DFT results

MgO, nitrogen–hydrogen complex (N_O–H_i), charge 0, atom: Mg with 1 H at 1.86 Å, 5 O at 2.02 to 2.16 Å and 1 N at 2.21 Å, 1.9 Å from the defect by PBEsol ΔSCF on r2SCAN geometries (remark: such values missed their lab check, which had only other elements; the frozen core may make Mg's shifts 10 to 20% too large) => Mg 2p BE shift vs. pristine crystal -0.01 eV